At the B2GP-PLYP-D3(BJ)//ωB97X-D3(BJ) level, the reaction GaCl3(NH3)(g) + e⁻ → GaCl2(NH3)⁻(g, weakly bound fragment complex) + Cl(g) (remark: not checked against measurements) shows a thermodynamic energy threshold E_thr at 0 K of 2.13 eV.